Simulation summary

formula, symmetry, system, method, result
CdAlSbS, R3m, -, r2SCAN+rVV10, incompressibility 57 GPa
TiMoGe4, P6_222, -, r²SCAN, net magnetization 0.00 Bohr magnetons per atom
Ti3N4, Pm-3m, (110) surface, r²SCAN, surface energy 1.16 J/m2
CsSc2S3, P-3m1, (0001) surface, GGA-PBEsol, work function 1.76 eV
BaMg9Pt2, I41/amd, -, r²SCAN, heat of formation -0.42 eV atom⁻¹
Si4Te5Se3, I-4c2, -, r²SCAN, heat of formation -0.25 eV atom⁻¹
HfPt3, R-3m, -, r²SCAN, density 19.76 g/cm³; ΔE vs. competing phases 10 meV/atom; cohesive energy of the solid 7.00 eV atom⁻¹; Fermi-level density of states 0.16 per eV per atom
Al2SiO2N2, P4_122, -, r²SCAN, modulus of elasticity in shear 174 GPa; modulus of elasticity 425 GPa